r²SCAN+rVV10 predicts that glassy Al–Hf–Si–O–N (29 at.% Al, 9.1 at.% Hf, 3.3 at.% Si, 38.6 at.% O and 19.9 at.% N) (remark: a learned potential made the glass) has a mean Born charge (Al) of 2.78 e, a mean Born charge (Hf) of 4.54 e, a mean Born charge (N) of -2.49 e, a mean Born charge (O) of -2.13 e and a mean Born charge (Si) of 3.17 e. r²SCAN+rVV10 predicts that glassy In–Hf–Zn–Sn–O (19.2 at.% In, 9.2 at.% Hf, 5.4 at.% Zn, 4.6 at.% Sn and 61.7 at.% O) (remark: a learned potential made the glass) has a mean Born charge (Hf) of 4.83 e, a mean Born charge (In) of 3.34 e, a mean Born charge (O) of -2.25 e, a mean Born charge (Sn) of 4.04 e and a mean Born charge (Zn) of 2.14 e.